According to r²SCAN+rVV10, C15H11Br2N3Zn (No. 15) has an electron density-of-states effective mass of 4.5 mₑ, an effective conduction band density of states (300 K) of 2.4e+20 cm^-3, a ΔE to next CB of 0.03 eV, a hole effective mass of 11 mₑ, a hole DOS effective mass of 11 mₑ and a VB effective density of states at 300 K of 8.6e+20 cm^-3. At the DFT-r2SCAN level, MnRhPt3 (No. 63) shows a ħω_p of 3.96 eV, an RMS Fermi velocity of 3.14 ×10⁵ m/s, a λ × ρ0 of 11.3 ×10⁻¹⁶ Ω m², a min. plasma freq. of 2.69 eV, an ωp,max of 4.58 eV and a ρλ along the most favorable axis of 8.72 ×10⁻¹⁶ Ω m². According to r²SCAN+rVV10, RbYGeS3 (No. 11) has an average atomic basin volume of rubidium from Bader analysis of 27.7 Å³, an average atomic basin volume of yttrium from Bader analysis of 14.2 Å³, an average atomic basin volume of germanium from Bader analysis of 17.9 Å³ and an average atomic basin volume of sulfur from Bader analysis of 33.1 Å³. According to DFT-r2SCAN, Pr2Ni2Cd (No. 127) has a 11 component of the elastic stiffness tensor in Voigt notation of 91.3 GPa, a 12 component of the elastic stiffness tensor in Voigt notation of 60.0 GPa, a 13 component of the elastic stiffness tensor in Voigt notation of 57.6 GPa, a 33 component of the elastic stiffness tensor in Voigt notation of 98.7 GPa, a 44 component of the elastic stiffness tensor in Voigt notation of 36.0 GPa and a 66 component of the elastic stiffness tensor in Voigt notation of 36.3 GPa.